DFT results

1. SnNbS₂ (0001) surface [R3̄m, #166]: r2SCAN+rVV10 surface energy γ 0.2 J m⁻²
2. FeAlCrO₄ [P4₁22, #91]: r²SCAN largest site-resolved magnetic moment 3.26 μ_B, μ_0M_s 0.17 T, magnetic energy difference ΔE = E_other − EFM (lowest-energy other order) -46 meV per magnetic atom